Task: estimate the PBEsol result for randomly distributed substitutional W on Ti sites in titanium disilicide in Fddd (9% of Ti sites, equivalent to 2.9 per 100 total lattice sites).
Answer: shortest distance from W to the nearest W 3.18 Å, shortest distance from W to the nearest Ti 3.15 Å, shortest distance from W to the nearest Si 2.54 Å, shortest distance from Ti to the nearest Ti 3.15 Å, shortest distance from Ti to the nearest Si 2.52 Å and shortest distance from Si to the nearest Si 2.49 Å

Q: What does PBEsol give for randomly distributed substitutional W on Mo sites in molybdenum in Im-3m (concentration of 12.0 per 100 host sites)?
A: The shortest distance from W to the nearest W is 2.71 Å, the shortest distance from W to the nearest Mo is 2.70 Å and the shortest distance from Mo to the nearest Mo is 2.70 Å.

Q: What does PBEsol give for randomly placed W atoms on Ni sites in NiSi2 in Fm-3m (2.9 per 100 lattice sites, or 9% of the Ni sites)?
A: The shortest distance from W to the nearest W is 3.19 Å, the shortest distance from W to the nearest Ni is 3.18 Å, the shortest distance from W to the nearest Si is 2.40 Å, the shortest distance from Ni to the nearest Ni is 3.53 Å, the shortest distance from Ni to the nearest Si is 2.15 Å and the shortest distance from Si to the nearest Si is 2.34 Å.

Q: What does PBEsol give for randomly distributed substitutional W on Ir sites in AlIr in Pm-3m (6% of Ir sites, equivalent to 2.8 per 100 total lattice sites)?
A: The shortest distance from W to the nearest W is 2.51 Å, the shortest distance from W to the nearest Ir is 3.00 Å, the shortest distance from W to the nearest Al is 2.52 Å, the shortest distance from Ir to the nearest Ir is 2.94 Å, the shortest distance from Ir to the nearest Al is 2.49 Å and the shortest distance from Al to the nearest Al is 2.89 Å.